First-principles data

FeMnV6 (Pm-3) by DFT-r2SCAN -> imaginary part of the dielectric constant due to interband transitions at 3 eV 18, imaginary part of the dielectric constant due to interband transitions at 5 eV 9.3
F8GaZn2 (P-1) by r²SCAN+rVV10 -> resistivity–mean free path product along the worst axis 301 ×10⁻¹⁶ Ω m², degree of transport spin polarisation -100 %
NaNpSn2I8 (P2/m) by r²SCAN+U -> volume per atom 43.2 Å³/atom
H8N3O2P (P21/c) by r²SCAN+rVV10 -> electron occupation of the 1s subshell per hydrogen atom 0.5, normalized first moment of the occupied H 1s projected density of states about the VBM -6.83 eV
Br4CaInNa (Imma) by r²SCAN+rVV10 shifted to the HSE06 gap -> refractive index in the long-wavelength limit 1.89, electronic dielectric constant 3.56, 589 nm refractive index 1.96, long-wavelength Δn 0.013, birefringence at 589 nm 0.018, Abbe coefficient 17
C30H28N4 (P-1) by r²SCAN+rVV10 shifted to the HSE06 gap -> photon energy at which the direct absorption coefficient reaches 1 μm⁻¹ 4.05 eV, computed energy difference ΔE (absorption onset minus band gap) 0.10 eV, photon energy at which the direct absorption coefficient reaches 10 μm⁻¹ 4.05 eV, absorption coefficient at 589 nm from direct transitions 0.00 per μm, ideal solar cell efficiency η (thickness L = 0.5 μm, direct absorption) 0.0 %
ordered SrPd2Sn1.5Ge0.5 (P-4m2) by DFT-r2SCAN -> imaginary part of the dielectric constant due to interband transitions at 3 eV 4.6, imaginary part of the dielectric constant due to interband transitions at 5 eV 7.1
BaMg2Au2Sn2 (R-3m) by DFT-r2SCAN -> real permittivity ε′ at 633 nm 7.9, imaginary dielectric function ε2(633 nm) 14
euclase (AlBeHO5Si) by DFT-r2SCAN -> effective mass of electrons at an angle of 5° to [101] 0.46 m_e, effective mass of electrons along the crystallographic b axis 0.49 m_e, effective mass of electrons at an angle of 3° to [10−1] 0.50 m_e
F6NaPtRb (P312) by DFT-r2SCAN -> electron occupation of the 4p subshell per rubidium atom 6.0, normalized first moment of the occupied Rb 4p projected density of states about the VBM -8.03 eV, electron occupation of the 5d subshell per platinum atom 7.4, normalized first moment of the occupied Pt 5d projected density of states about the VBM -3.00 eV, electron occupation of the 2p subshell per fluorine atom 5.6, normalized first moment of the occupied F 2p projected density of states about the VBM -3.21 eV
PRhSr2 (R3m) by r²SCAN+rVV10 -> computed band gap 0.00 eV
NaCSO3Cl3·H2O (P21/c) by r²SCAN+rVV10 -> average volume of sodium atoms by Bader partitioning 8.7 Å³, average volume of hydrogen atoms by Bader partitioning 2.0 Å³, average volume of carbon atoms by Bader partitioning 6.3 Å³, average volume of sulfur atoms by Bader partitioning 4.7 Å³, average volume of chlorine atoms by Bader partitioning 28.5 Å³, average volume of oxygen atoms by Bader partitioning 17.4 Å³
LaYV2O8 (I-4m2) by r²SCAN shifted to the HSE06 gap -> photon energy at which the direct absorption coefficient reaches 1 μm⁻¹ 4.80 eV, computed energy difference ΔE (absorption onset minus band gap) 0.27 eV, photon energy at which the direct absorption coefficient reaches 10 μm⁻¹ 5.19 eV, absorption coefficient at 589 nm from direct transitions 0.00 per μm, ideal solar cell efficiency η (thickness L = 0.5 μm, direct absorption) 0.0 %
FeO5Rb6Zn (Cm) by r²SCAN+U -> effective mass of electrons at an angle of 8° to [10−1] 0.62 m_e, electron effective mass perpendicular to that direction 0.48 m_e
Ca2LaO6Sb (Pc) by DFT-r2SCAN -> band gap pressure coefficient 58.9 meV/GPa, computed band gap volume deformation potential -7.92 eV, computed change in the smallest direct energy gap per unit volumetric strain -7.94 eV, bulk modulus B 134 GPa
BBa2FN2 (Pnma) by DFT-r2SCAN -> mean atoms-in-molecules (AIM) charge on Ba 1.56 e, mean atoms-in-molecules (AIM) charge on B 2.06 e, mean atoms-in-molecules (AIM) charge on N -2.16 e, mean atoms-in-molecules (AIM) charge on F -0.86 e
RbOs2O8 (P-1) by DFT-HSE06 -> largest absolute integrated magnetization in any Os atomic sphere 0.17 μB
AsNiP (Pmn21) by DFT-r2SCAN -> lightness in the CIE L*a*b* color space 80, a* (CIELAB colour) 0.00, CIELAB b* 0.00, CIELAB chroma C* 0.00
disilicon hexaiodide (R-3) by r²SCAN+rVV10 -> Pugh ratio (K/G) 1.51, vl 2.00 km s⁻¹, S-wave velocity VS 1.18 km s⁻¹, average sound speed v_avg 1.31 km s⁻¹, θ_Debye 113 K, κL,min 0.20 W m-1 K-1
GaI6In2Y (R3) by r²SCAN+rVV10 -> hull distance 81 meV/atom, cohesive energy of the solid 3.00 eV/atom, density ρ 4.53 g/cm3, ΔHf (incl. SOC) -0.843 eV/atom
CuSe2Cl (P21/c) by r²SCAN+rVV10 -> stiffness matrix element C11 65.5 GPa, stiffness matrix element C12 20.8 GPa, stiffness matrix element C13 14.5 GPa, stiffness matrix element C22 33.5 GPa, stiffness matrix element C23 13.6 GPa, stiffness matrix element C33 26.8 GPa
CuLa3Zn (Cmcm) by DFT-r2SCAN -> E_form -0.17 eV/atom
Pt8AuB5 (C2/m) by DFT-r2SCAN -> average volume of platinum atoms by Bader partitioning 16.6 Å³, average volume of gold atoms by Bader partitioning 19.3 Å³, average volume of boron atoms by Bader partitioning 6.0 Å³
GeRuY (Pnma) by DFT-r2SCAN -> real permittivity ε′ at 633 nm 3.2, imaginary dielectric function ε2(633 nm) 16
Al9CaSr2 (R-3m) by DFT-r2SCAN -> Sr 4d contribution to N(EF) in states per eV per Sr atom 0.36, Ca 3d contribution to N(EF) in states per eV per Ca atom 0.35, Al 3p contribution to N(EF) in states per eV per Al atom 0.30
NiAsTe (Pmn21) by DFT-r2SCAN -> mean atoms-in-molecules (AIM) charge on Ni 0.11 e, mean atoms-in-molecules (AIM) charge on As -0.10 e, mean atoms-in-molecules (AIM) charge on Te 0.00 e
Cu8AuAl2 (C2/m) by DFT-r2SCAN -> average volume of copper atoms by Bader partitioning 13.0 Å³, average volume of gold atoms by Bader partitioning 18.2 Å³, average volume of aluminum atoms by Bader partitioning 7.8 Å³
Fe5Ni (Cmmm) by DFT-r2SCAN -> resistivity–mean free path product along the worst axis 11.2 ×10⁻¹⁶ Ω m², degree of transport spin polarisation 70 %
Cr2CuMnO6 (P1) by r²SCAN+U -> E_form -1.88 eV/atom
AcBaMnN4 (P21/m) by DFT-r2SCAN -> computed band gap 1.35 eV
Ca2O6WZr (P21/c) by r²SCAN+U -> density of states effective mass for electrons 2.9 m_e, Nc at 300 K 1.3e+20 cm⁻³, energy separation to the next conduction band of the same spin 0.04 eV, hole effective mass 5.3 m_e, valence-band density-of-states effective mass 10 m_e, effective DOS Nv (T = 300 K) 8.1e+20 cm⁻³
BaGd2Te4 (Pnma) by r²SCAN+rVV10 -> effective mass of electrons 0.49 m_e